{"compound": "a-MoO3 with 4.1 OH/nm² (Mo native oxide model)", "system": "full inhibitor layer of bis(dimethylamino)dimethylsilane (bound by SiMe2(NMe2)2 + H* → SiC4H12N* + C2H7N), in-plane cell area 1.46 nm², areal density of 2.0 molecules/nm²", "method": "r2SCAN+rVV10", "remark": "one patch of a glass that a learned potential made; this layer may not form", "slab E_HOMO (vacuum level = 0) [eV]": -5.06, "lowest unoccupied eigenvalue of the slab, aligned to the vacuum level [eV]": -4.67}
{"compound": "Ru (0001), bare", "system": "reaction [C2H4S2]H* + Hf(NMe2)4 → [C2H4S2]Hf(NMe2)3* + HNMe2 (Hf(NMe2)4 = tetrakis(dimethylamido)hafnium) at a full inhibitor layer of 1,2-ethanedithiol (bound by ethanedithiol → C2H5S2* + ½ H2; 3.2 per nm²), 1.57 nm² surface unit cell", "method": "r2SCAN+rVV10", "Bader net atomic charge of the reacting Hf at the saddle point [e]": 2.40}
{"compound": "a-HfO2 slab with 6.7 surface OH per nm²", "system": "reaction O-H* + ZnEt2 → O-ZnEt* + C2H6 (ZnEt2 = diethylzinc) at a full inhibitor layer of aniline (bound by aniline + OH* → C6H6N* + H2O; 4.2 per nm²), at a gas pressure of 10 Pa, in a 1.19 nm² simulation cell", "method": "transition-state theory on rev-vdW-DF2//r2SCAN+rVV10", "remark": "not checked against measurements; one patch of a glass that a learned potential made; with estimated vibrations", "Arrhenius parameter E_a for the rate constant from the adsorbed state at 250 °C [eV]": 1.29, "log10 of the forward rate constant from the adsorbed state (s⁻¹) at 250 °C": -1.3, "log10 of the reverse rate constant in s⁻¹ at 250 °C": -4.5, "log10 of the reaction probability at 250 °C": -14.9}
{"compound": "disordered RuO2 layer on Ru(0001), with 3.8 OH per nm² (a model of ruthenium's native oxide), carrying the product of WF6 → WF5* + F* (with further changes of bonds)", "system": "H2 adsorbed, 1.57 nm² surface unit cell", "method": "transition-state theory on r2SCAN+rVV10", "remark": "not checked against measurements; one patch of a glass that a learned potential made; the precursor's own reaction is doubtful", "lg(k_des/s⁻¹), molecular desorption, T = 350 °C": 13.1, "lg(k_des/s⁻¹), molecular desorption, T = 450 °C": 13.0}
{"compound": "amorphous Ta2O5 surface with 4.7 OH per nm², after dissociative adsorption Ru(chd)(CO)3 → Ru(chd)(CO)2* + CO", "system": "reaction Ru(chd)(CO)2* + H2 → RuH(CO)2(chd·H)* (and then RuC8H10O2 leaves to the gas), 1.27 nm² surface unit cell", "method": "ωB97M-V//r2SCAN+rVV10", "remark": "not checked against measurements; a higher saddle may lie on the way; a lower path may exist; one patch of a glass that a learned potential made; the precursor's own reaction is doubtful; the saddle may be that of another motion; the slab has a lower form", "activation barrier from the adsorbed state [eV]": 0.84, "energy of the transition state with respect to the separated reactants [eV]": 0.73}
{"compound": "β-Si3N4(0001) with 6.0 OH and 6.0 NH per nm², carrying the product of O-H* + Ru(cymene)(chd) → O-Ru(cymene)(chd·H)*", "system": "H2 adsorbed, 1.50 nm² surface unit cell", "method": "r2SCAN+rVV10", "remark": "the slab has a lower form", "shortest hydrogen–oxygen distance, from the molecule to the surface [Å]": 2.59, "net molecular charge in the adsorbed state (Bader partitioning) [e]": 0.00}
{"compound": "methylated amorphous SiO2 (a model of SiOCH), with 2.8 Si-CH3 and 1.4 OH per nm²", "system": "reaction O-H* + Ru(acac)3 → O-Ru(acac)2* + Hacac (Ru(acac)3 = tris(acetylacetonato)ruthenium) at a full inhibitor layer of (dimethylamino)trimethylsilane (bound by SiMe3(NMe2) + H* → SiC3H9* + C2H7N; 0.7 per nm²), 1.45 nm² cell, gas at 10 Pa", "method": "transition-state theory on rev-vdW-DF2//r2SCAN+rVV10", "remark": "not checked against measurements; an unconfirmed saddle; crowded by its periodic images; one patch of a glass that a learned potential made; the separated products may be too high; the slab may have a lower form; with estimated vibrations", "log10 of the net turnover frequency in s⁻¹ at 150 °C, neglecting competing reactions": -15.0, "log10 of the net turnover frequency in s⁻¹ at 250 °C, neglecting competing reactions": -13.0}
{"compound": "Si(100)-2×1:Cl, with a single Cl on every dimer atom", "system": "reaction RuO4 → RuO3* + O* (opening one of the surface's Si-Si bonds, with one of its O inserted into a bond of the surface), at a gas pressure of 10 Pa, in a 1.18 nm² simulation cell", "method": "transition-state theory on HSE06-D3(BJ)//r2SCAN+rVV10", "remark": "r2SCAN+rVV10 missed its lab check on sticking probabilities; a higher saddle may lie on the way; a lower, reacted state exists; a structure isn't fully relaxed; other bonds change too; the product isn't quite the equation's", "log10 of the net turnover frequency in s⁻¹ at 150 °C, neglecting competing reactions": 4.3, "log10 of the net turnover frequency in s⁻¹ at 250 °C, neglecting competing reactions": 4.3, "log10 of the net turnover frequency in s⁻¹ at 350 °C, neglecting competing reactions": 4.2, "log10 of the net turnover frequency in s⁻¹ at 450 °C, neglecting competing reactions": 4.2}
{"compound": "clean TiN(100)", "system": "reaction [C2H3O2]* + Mo(CO)6 → [C2H3O2]Mo(CO)5* + CO at a full inhibitor layer of acetic acid (bound by AcOH → C2H3O2* + ½ H2; 5.6 per nm²), 1.78 nm² surface unit cell", "method": "r2SCAN+rVV10", "remark": "not checked against measurements; other bonds change too", "energy of the transition state with respect to the separated reactants [eV]": 1.82, "activation barrier from the adsorbed state [eV]": 2.32, "E(adsorbed products) − E(separated reactants) [eV]": 1.11, "reaction energy to the fully separated products, referenced to the separated reactants [eV]": 1.13}
{"compound": "TiN(111), with a full layer of O in the places of the next N, and H on one O in three versus amorphous SiO2 with 4.1 OH per nm²", "system": "initial uptake of (1-ethyl-1,4-cyclohexadiene)(ethylbenzene)ruthenium with no inhibitor, precursor at 10 Pa", "method": "transition-state theory on optB88-vdW//r2SCAN+rVV10 (no better than guessing on published processes)", "remark": "r2SCAN+rVV10 missed its lab check on sticking probabilities; first steps on ideal surfaces, not a film's selectivity; one patch of a glass that a learned potential made; the limits are for a further step that takes 1 s or no time; the reference surface relaxed to a lower form; the slab has a lower form; this approach missed its lab check on selectivity; uptake on SiO2 is rough; uptake on oxidised TiN is rough", "log₁₀ of uptake rate on oxidized TiN over SiO2 (lower limit, 150 °C)": -5.4, "log₁₀ of uptake rate on oxidized TiN over SiO2 (lower limit, 350 °C)": -6.8, "upper estimate of the log10 relative uptake rate, surface-oxidized TiN versus SiO2, at 150 °C": 0.9, "upper estimate of the log10 relative uptake rate, surface-oxidized TiN versus SiO2, at 350 °C": -1.0}
{"compound": "Rh (111), bare", "system": "reaction Hf(NMe2)4 → C8H23HfN4* + H* (by C-H scission; Hf(NMe2)4 = tetrakis(dimethylamido)hafnium) at a full inhibitor layer of (dimethylamino)trimethylsilane (bound by SiMe3(NMe2) → SiC5H14N* + ½ H2; 2.0 per nm²), less one molecule per cell,, 0.99 nm² surface unit cell", "method": "r2SCAN+rVV10", "remark": "r2SCAN+rVV10's magnetism here may be an artefact", "TS bond length of the reacting C–H pair [Å]": 1.51, "TS bond length of the reacting H–Rh pair [Å]": 1.61, "TS bond length of the reacting C–Rh pair [Å]": 2.32}
{"compound": "OH-terminated hexagonal La2O3(0001) at a coverage of 10.0 OH nm⁻²", "system": "reaction O-H* + MoF6 → O-MoF5* + HF (with that O pulled off the surface in the product's settled form), 1.20 nm² surface unit cell", "method": "r2SCAN+rVV10", "remark": "this method missed its lab check on barriers; a higher saddle may lie on the way; an unconfirmed saddle; includes a surface proton's move; the slab has a lower form; the surface has many forms, and lower ones may exist", "activation barrier from the adsorbed state [eV]": 1.70}
{"compound": "W (110), bare", "system": "H2O adsorbed on a full inhibitor layer of butyl(dimethylamino)dimethylsilane (bound by SiMe2(nBu)(NMe2) → SiC8H20N* + ½ H2; 2.0 per nm²), 1.48 nm² surface unit cell", "method": "optB88-vdW//r2SCAN+rVV10", "remark": "r2SCAN+rVV10 missed its lab check on layers' densities and losses", "molecular adsorption energy (negative if bound) [eV]": -0.21}
{"compound": "Cu (111), bare", "system": "(1-ethyl-1,4-cyclohexadiene)(ethylbenzene)ruthenium adsorbed on a full inhibitor layer of aniline (bound by aniline → C6H6N* + ½ H2; 5.4 per nm²), less one molecule per cell,, 1.48 nm² surface unit cell", "method": "transition-state theory on optB88-vdW//r2SCAN+rVV10", "remark": "not checked against measurements; with estimated vibrations", "lg(k_des/s⁻¹), molecular desorption, T = 150 °C": 9.6, "lg(k_des/s⁻¹), molecular desorption, T = 250 °C": 11.5, "lg(k_des/s⁻¹), molecular desorption, T = 350 °C": 12.7}
{"compound": "Si-OH/Ge-H-terminated Si0.5Ge0.5(100), every dimer having OH on its Si and H on its Ge, on alternate sides of the row", "system": "reaction O-H* + HfCl4 → O-HfCl3* + HCl at a full inhibitor layer of (dimethylamino)trimethylsilane (bound by SiMe3(NMe2) + H* → SiC3H9* + C2H7N; 3.3 per nm²), less one molecule per cell,, at a gas pressure of 10 Pa, in a 1.22 nm² simulation cell", "method": "transition-state theory on optB88-vdW//r2SCAN+rVV10", "remark": "not checked against measurements; one random arrangement of the alloy; with estimated vibrations", "Arrhenius parameter E_a for the rate constant from the adsorbed state at 250 °C [eV]": 0.73, "log10 of the forward rate constant from the adsorbed state (s⁻¹) at 250 °C": 6.1, "log10 of the reverse rate constant in s⁻¹ at 250 °C": 11.0, "log10 of the reaction probability at 250 °C": -0.9}
{"compound": "amorphous TiO2 with 4.1 OH per nm², carrying the product of O-H* + Mo(MeCp)(CO)2(NO) → O-Mo(CO)2(NO)* + MeCpH", "system": "reaction Mo(CO)2(NO)* + H2 → Mo(CO)(NO)(H2)* + CO, 1.46 nm² surface unit cell", "method": "HSE06-D3(BJ)//r2SCAN+rVV10", "remark": "not checked against measurements; one patch of a glass that a learned potential made", "activation barrier from the adsorbed state [eV]": 2.00, "energy of the transition state with respect to the separated reactants [eV]": 1.58, "E(adsorbed products) − E(separated reactants) [eV]": 1.06, "reaction energy to the fully separated products, referenced to the separated reactants [eV]": 1.20, "by-product desorption energy [eV]": 0.14}
{"compound": "fully OH-covered 4H-SiC(0001) with one OH on each top Si site", "system": "reaction O-H* + RuCp2 → O-Ru(C5H5)* + CpH (RuCp2 = bis(cyclopentadienyl)ruthenium), at a gas pressure of 10 Pa, in a 0.98 nm² simulation cell", "method": "transition-state theory on optB88-vdW//r2SCAN+rVV10", "remark": "r2SCAN+rVV10 missed its lab check on sticking probabilities; a lower path may exist; on the hexagonally stacked one of this polytype's two terraces", "Arrhenius parameter E_a for the rate constant from the adsorbed state at 250 °C [eV]": 2.69, "log10 of the forward rate constant from the adsorbed state (s⁻¹) at 250 °C": -13.5, "log10 of the reverse rate constant in s⁻¹ at 250 °C": -0.4, "log10 of the reaction probability at 250 °C": -24.6}
{"compound": "Ge(100)-2×1:H, with a single H on every dimer atom", "system": "reaction Ge-H* + SiCl4 → Ge-SiCl3* + HCl, at a gas pressure of 10 Pa, in a 1.28 nm² simulation cell", "method": "transition-state theory on r2SCAN+rVV10", "remark": "this method missed its lab check on sticking probabilities; with estimated vibrations", "log10 of the net turnover frequency in s⁻¹ at 150 °C, neglecting competing reactions": -17.4, "log10 of the net turnover frequency in s⁻¹ at 250 °C, neglecting competing reactions": -14.0, "log10 of the net turnover frequency in s⁻¹ at 350 °C, neglecting competing reactions": -11.6, "log10 of the net turnover frequency in s⁻¹ at 450 °C, neglecting competing reactions": -9.9}
{"compound": "pristine cubic TaN(100), distorted", "system": "reaction Hf(NEtMe)4 → C12H31HfN4* + H* (by C-H scission, on the surface's metal atoms; Hf(NEtMe)4 = tetrakis(ethylmethylamido)hafnium), 1.54 nm² surface unit cell", "method": "optB88-vdW//r2SCAN+rVV10", "remark": "r2SCAN+rVV10 missed its lab check on barriers; a structure isn't fully relaxed; its electronic state is in doubt; the ideal slab's distortion is peculiar to this cell", "activation barrier from the adsorbed state [eV]": 1.16, "energy of the transition state with respect to the separated reactants [eV]": -2.27}
{"compound": "hydroxylated monoclinic ZrO2(-111), with 4.5 bridging OH per nm², carrying the product of O-H* + Ru(cymene)(chd) → O-Ru(cymene)(chd·H)*", "system": "reaction Ru(cymene)(chd·H)* + H2 → RuH(cymene)* + chd·H2, at a gas pressure of 10 Pa, in a 1.33 nm² simulation cell", "method": "transition-state theory on optB88-vdW//r2SCAN+rVV10", "remark": "not checked against measurements; a lower path may exist", "log10 of the net turnover frequency in s⁻¹ at 150 °C, neglecting competing reactions": -10.9, "log10 of the net turnover frequency in s⁻¹ at 250 °C, neglecting competing reactions": -7.3, "log10 of the net turnover frequency in s⁻¹ at 350 °C, neglecting competing reactions": -4.9, "log10 of the net turnover frequency in s⁻¹ at 450 °C, neglecting competing reactions": -3.2}
{"compound": "amorphous Al2O3 with 7.2 OH per nm², carrying the product of O-H* + CoCp2 → O-Co(C5H5)* + CpH", "system": "reaction Co(C5H5)* + H2 → CoH* + CpH, 1.11 nm² cell", "method": "r2SCAN+rVV10", "remark": "one patch of a glass that a learned potential made; the precursor's own reaction is doubtful; the reference surface isn't in its lowest form; the reference surface relaxed to a lower form; the slab has a lower form; the surface rearranged as it relaxed", "Bader net atomic charge of the reacting Co at the saddle point [e]": 0.86}
{"compound": "wurtzite CoO(0001) with 5.7 bridging OH per nm² (a model of native cobalt oxide)", "system": "reaction Ru(EtCp)2 → C14H17Ru* + H* (by C-H scission, and then H2O leaves to the gas; Ru(EtCp)2 = bis(ethylcyclopentadienyl)ruthenium) at a full inhibitor layer of 3-hexyne (bound by hexyne + H* → C6H11*; 2.8 per nm²), at a gas pressure of 10 Pa, in a 1.40 nm² simulation cell", "method": "transition-state theory on r2SCAN+rVV10", "remark": "not checked against measurements; from a constrained structure, not a true saddle; the highest top is that of the by-product's leaving; the true top may be higher; with estimated vibrations", "log10 of the net turnover frequency in s⁻¹ at 150 °C, neglecting competing reactions": -26.2, "log10 of the net turnover frequency in s⁻¹ at 250 °C, neglecting competing reactions": -21.4, "log10 of the net turnover frequency in s⁻¹ at 350 °C, neglecting competing reactions": -18.2}
{"compound": "Mo (110), bare", "system": "reaction C5H9O* + H2 → C5H10O + H* at a full inhibitor layer of pivalic acid (bound by tBuCOOH → C5H9O* + O* + ½ H2; 2.6 per nm²), at a gas pressure of 10 Pa, in a 1.54 nm² simulation cell", "method": "transition-state theory on rev-vdW-DF2//r2SCAN+rVV10", "remark": "r2SCAN+rVV10 missed its lab check on layers' densities and losses", "E_a,des of the gaseous product at 250 °C (Arrhenius) [eV]": 2.12, "log10 of the first-order rate constant for desorption of the gaseous product in s⁻¹ at 250 °C": -1.3}